Calculations on gaseous Rh(NH2)(chd) (name: amido(1,3-cyclohexadiene)rhodium) with G0W0@ωB97X-D3(BJ)//ωB97X-D3(BJ) (remark: not checked against measurements) yield an ionisation energy of occupied level 1, counted from the highest, degenerate levels grouped of 7.6 eV, an ionisation energy of occupied level 2, counted from the highest, degenerate levels grouped of 7.9 eV, an ionisation energy of occupied level 3, counted from the highest, degenerate levels grouped of 8.2 eV, an ionisation energy of occupied level 4, counted from the highest, degenerate levels grouped of 8.5 eV, an ionisation energy of occupied level 5, counted from the highest, degenerate levels grouped of 9.3 eV and an ionisation energy of occupied level 6, counted from the highest, degenerate levels grouped of 10.1 eV.
Calculations on amorphous Si3N4 with one added Zr atom (charge 0, mean over cells' lowest sites) with DD-PBE0 on r²SCAN geometries (remark: not checked against measurements; a learned potential made the glass; the guest binds to a flaw of the glass in some cells) yield a solution energy relative to an isolated Zr atom of -6.25 eV.
With GGA-PBEsol, we obtain for the band of the Si-H stretch of SiH bonded to two N and O (one mode per cell) at the reacting site after the step Hf-O-H* + SiH(NMe2)3 → Hf-O-SiH(NMe2)2* + HNMe2 (earlier: HfCl4 binds at O-H and loses Cl as HCl, then H2O replaces the grafted group's Cl with OH, releasing HCl (three times)) on SiO2(101) (α-cristobalite, 4.9 single silanols/nm²) (1.6 nm² cell) (remark: such values missed their lab check in r2SCAN+rVV10; the product may have lower forms) a harmonic normal-mode frequency of 2158 cm-1.
With r²SCAN, we obtain for an O atom (bonded to 2 Ga and 1 Zn; 3.74 Å from the defect) at interstitial H (charge -1; as a hydroxyl; nearest metals Zn at 2.2 Å, Ga at 2.6 Å, Ga at 2.7 Å, Ga at 2.8 Å and Ga at 2.9 Å) in amorphous Ga-Zn oxide (Ga:Zn = 5:1) (remark: not checked against measurements; a learned potential made the glass; metals trap two of the electrons; includes a lasting rearrangement of the glass; without the cell's charged background, about 0.2 eV higher per unit of positive charge; with the core hole its sign may differ) an O 1s XPS binding energy shift (initial-state approximation) referenced to the mean of all O sites in the defect-free film of -0.35 eV and an O 1s binding energy shift in the initial-state approximation, relative to the same atom without the defect of -0.28 eV.
Calculations on the etch step (*N)2(*NH)Si(CH3) + HF(g) → (*N)2(*NH)SiF + CH4(g) (HF replacing CH3) on β-Si3N4(0001) with NH2 and NH coverages of 6.0 and 6.0 nm⁻² (1.50 nm² cell) with rev-vdW-DF2//r²SCAN+rVV10 (remark: r2SCAN+rVV10 missed its lab check on barriers; a higher saddle may lie on the way) yield a ΔE‡ relative to the adsorbed reactants of 2.00 eV, a ΔE‡ measured from the separated reactants of 1.26 eV and a backward barrier from the surface-bound products of 3.09 eV.
With LAK on r²SCAN geometries, we obtain for an In atom (bonded to 5 O; to 6 O without the defect; 2.54 Å from the defect) at an O vacancy (charge 0; the missing O was bonded to 3 In and 1 Zn; nearest metals In at 1.9 Å, Zn at 2.3 Å, In at 2.4 Å, In at 2.5 Å and Zn at 2.8 Å) in amorphous 2:1:3 indium-gallium-zinc oxide (remark: such values missed their lab check, which had only other elements; a learned potential made the glass; it may ionize in a larger cell) a nuclear quadrupole interaction constant C_Q(¹¹⁵In) of 236 MHz.
With DD-RSH-CAM, we obtain for a Bi-on-Al substitution in ordered In0.75Al0.25As in P-43m (ordered alloy) a most positive stable charge state of 2 e and a lower limit of the stable charge states of 0.00 e.
With r²SCAN, we obtain for interstitial H in zinc-blende ZnS in F-43m (net spin 1 μB at charge 0 and 0 μB at charge -1) (remark: one charge is never the lowest (negative U); such values missed their lab check) a reorganisation energy λ for q = 0, starting at the q = -1 equilibrium geometry of 0.76 eV, a dimensionless Huang–Rhys coupling constant S for the defect relaxing in charge state 0 from its charge -1 geometry of 47, a ħΩ (charge 0, 0/-1 configuration coordinate) of 15 meV, a reorganisation energy λ for q = -1, starting at the q = 0 equilibrium geometry of 0.93 eV, a dimensionless Huang–Rhys coupling constant S for the defect relaxing in charge state -1 from its charge 0 geometry of 45 and a ħΩ (charge -1, 0/-1 configuration coordinate) of 20 meV.
Calculations on Cd_C in cubic C in Fd-3m, cubic (charge +1, spin 3/2, about Td symmetry, nucleus: Cd with 12 C at 1.92 to 2.58 Å, part of the defect, 1.92 Å from the atom with the most spin) with PBEsol on HSE06 geometries yield a site spin magnetisation (Voronoi-cell integration) of 0.310 electrons.
With CCSD(T)//ωB97X-D3(BJ), we obtain for the ligand redistribution SiHF3(g) + AlH3(g) → SiH2F2(g) + AlH2F(g) (remark: not checked against measurements) an activation enthalpy ΔH‡ at 298 K for the singlet pathway from isolated reactants of 3.7 kJ mol⁻¹.
With collision-limit rate theory on CCSD(T)//ωB97X-D3(BJ), we obtain for the gas-phase protolysis AlF3 + CH3SH → Al(CH3S)F2 + HF (remark: the same calculation in ωB97M-V missed its lab check on rates; no saddle was found, and the real rate may be far lower) a log10 of an upper limit on the rate constant (cm³ molecule⁻¹ s⁻¹) at 100 °C in the high-pressure limit of -20.1, a log10 of an upper limit on the rate constant (cm³ molecule⁻¹ s⁻¹) at 200 °C in the high-pressure limit of -17.9, a log10 of an upper limit on the rate constant (cm³ molecule⁻¹ s⁻¹) at 300 °C in the high-pressure limit of -16.4 and a log10 of an upper limit on the rate constant (cm³ molecule⁻¹ s⁻¹) at 400 °C in the high-pressure limit of -15.4.
With r²SCAN, we obtain for an O atom (bonded to 2 In and 1 Ga; 2.71 Å from the defect) at an O vacancy holding two H (charge +2; as one H on metal and a hydroxyl; the missing O was bonded to 4 In; nearest metals In at 2.1 Å, In at 2.3 Å, In at 2.5 Å, In at 2.6 Å and Ga at 3.3 Å) in amorphous 4:1:1 indium-gallium-zinc oxide (remark: such values missed their lab check; a learned potential made the glass) an oxygen-17 quadrupolar coupling C_Q of 4.85 MHz and a ηQ of 0.37.
Calculations on Ti/C co-doped AlN (8.33% Ti on metal sites, 8.33% C on anion sites) constrained to the flat-layered hexagonal geometry (stress-free, one quasi-random Al44Ti4C4N44 cell) with r²SCAN (remark: not checked against measurements) yield an energy relative to the wurtzite-type (B4) structure of 175.9 meV per formula unit.
With rev-vdW-DF2 with spin-orbit coupling, we obtain for a parallel two-layer stack with PtSe2 (AbC) below and MgCl2 (AbC) above (sites lettered from the bottom, anions in capitals, strained to a common lattice) (remark: not checked against measurements) an Ev(Γ) vs. top-surface vacuum level of -5.382 eV, a contribution of layer 1 from the bottom to the valence band maximum of 100 %, a contribution of layer 2 from the bottom to the valence band maximum of 0.00 %, an energy of the conduction band bottom at 0.44 of the Γ-to-M distance, measured from the vacuum level above of -4.286 eV, a contribution of layer 1 from the bottom to the conduction band minimum of 98 % and a contribution of layer 2 from the bottom to the conduction band minimum of 2 %.
Calculations on the band of the O-H stretch of hydrogen-bonded OH bonded to Hf and In (one mode per cell) at the reacting site before the step O-H* + O-HfCl3* → (O)2HfCl2* + HCl (earlier: HfCl4 binds at O-H and loses Cl as HCl) on a-InGaZnO4 surface at a coverage of 6.9 OH/nm² (1.2 nm² cell) with GGA-PBEsol (remark: one small patch, and a learned potential made the glass) yield an average length of the bonds undergoing the stretching vibration of 1.036 Å.
Calculations on migration of the Cl interstitial in hexagonal V2AlC in P63/mmc, hexagonal (in the fastest direction, within the (001) plane, under 1 bar each of HCl and H2, as if the solution stayed dilute and no compound formed) with PBEsol + harmonic transition-state theory on rescaled r²SCAN geometries and vibrations (remark: not checked against measurements; one saddle of the network is mostly a move of host atoms, with an assumed prefactor) yield a base-10 logarithm of the permeability in atoms per meter per second at 100 °C of -58.3, a base-10 logarithm of the permeability in atoms per meter per second at 400 °C of -24.8 and a base-10 logarithm of the permeability in atoms per meter per second at 800 °C of -9.2.
With finite-field PBEsol, we obtain for those unreacted N-H bonds that were held in place (11 per cell) around the step N-H* + Hf(NEtMe)4 → N-Hf(NEtMe)3* + HNEtMe on AlN(10-10) passivated with one NH2 group on every outermost Al and one H atom on every outermost N (0.9 nm² cell) (remark: not checked against measurements; the product may have lower forms; each bond is taken as a local mode) an integrated molar absorption coefficient summed over their IR stretching bands (after the step, field normal to the surface) of 122 km/mol.
Calculations on amorphous La2Si2O7 with one added Ag atom (charge 0, mean over cells) with r²SCAN (remark: a learned potential made the glass) yield an Ag Bader charge, transition-state configuration of migration of 0.18 e, a saddle-point net spin moment for migration of 1 μ_B, a distance from Ag to its nearest atom at the transition state of migration of 2.32 Å and a strain energy of the glass at the transition state of migration of 1.43 eV.
Calculations on one H2 molecule in amorphous Si4O5N2 network (at one cell's bottleneck, in a ring of 7 Si, 4 N and 3 O atoms, centred 2.22 Å from the nearest atom of the undisturbed glass, closest contact H to O 2.25 Å, at the transition state) with r²SCAN+rVV10 (remark: a learned potential made the glass) yield an atoms-in-molecules (AIM) net molecular charge of 0.00 e, a molecular bond length of 0.743 Å, a displacement of the most displaced atom of the amorphous host of 0.17 Å and a host strain energy of 0.07 eV.
With ωB97M-V/SMD//B3LYP-D4, we obtain for the aqueous oxidation of the Si-H bond of Si-H on the dimer of a nine-atom cage cut from Si(100) and capped with H (a cluster model of silicon) by H2SO5 (3 further explicit waters, etchant at 1 mol/L, its parts already together, one-step oxidation) (remark: this method missed its lab check; probably too high, as this functional overestimates saddles with a long O-O bond) a transition-state Gibbs free energy relative to separated reactants, Si-O and H-O formation, Si-H and O-O cleavage and H transfer at 25 °C of 138.3 kJ mol⁻¹.
With HSE06 band edges on the r²SCAN+rVV10 line-up, we obtain for (001)-oriented polar orthorhombic ZrO2 (space group Pca2_1) between short-circuited titanium-terminated TiN(111) electrodes (8 cation planes thick, rock-salt TiN strained to fit the film, abrupt single-domain model, polarization counted from cubic fluorite, with 1 O removed for each outermost cation at its top interface, polarized away from the top interface) (remark: this method missed its lab check; a band edge is near the Fermi level in r2SCAN+rVV10, so carriers may spill into the film; electrons in the film probably pin an interface's barrier) a Φn (P pointing away from the interface) of 1.54 eV, an n-type Schottky barrier with polarisation pointing towards the interface of 0.69 eV, a hole Schottky barrier height with polarization pointing away from the interface of 4.03 eV and a hole SBH at the interface on the head side of the polarization vector of 4.89 eV.
Calculations on F_N in sinoite (Si2ON2) with DD-RSH-CAM yield a F displacement from the ideal lattice site, charge state 0 of 1.25 Å.
Calculations on the SiH2I2 + TiCl4 → SiHClI2 + TiHCl3 ligand-exchange transition state in the gas phase (singlet path) with ωB97X-D3(BJ) yield a Ti···H separation in the nascent bond of 1.80 Å and a Mayer bond order of the developing titanium–hydrogen bond of 0.43.
Calculations on the (Al_La–Al_La) defect complex in A-type La2O3 (charge +1, spin 1/2, about C1 symmetry, nucleus: O with 5 La at 2.74 to 2.81 Å and 6 O at 2.96 to 3.14 Å, with the most spin) with r²SCAN on HSE06 geometries yield an electric quadrupole interaction constant eQV_zz/h of O-17 of -14.5 MHz and a site spin magnetisation (Voronoi-cell integration) of 0.813 electrons.